With rev-vdW-DF2, we obtain for an ordered monolayer of the aminosilane C8H21NSi (O-H* + R-SiMe2(NMe2) → O-SiMe2R* + HNMe2, R = butyl) on 4H-SiC(0001), with one OH on each top Si atom (remark: this kind of calculation missed its lab check; on the hexagonally stacked one of this polytype's two terraces; at one density or more, the reference surface relaxed to a lower form) a packing density with the lowest energy per molecule (out of 2.04, 2.44 and 3.05) of 2.04 molecules/nm². With rev-vdW-DF2, we obtain for an ordered monolayer of the phosphonic acid C11H26NO3P (R-PO(OH)2 → RPO3H* + H*, R = 11-aminoundecyl, H* on a surface anion) on bare wurtzite ZnO(10-10) (remark: this kind of calculation missed its lab check; at one density or more, a proton has passed between the heads, so the equation gives their average form; at one density or more, protons moved, so the layer isn't quite the equation's product) a packing density with the lowest energy per molecule (out of 2.39, 2.98 and 3.98) of 2.98 molecules/nm².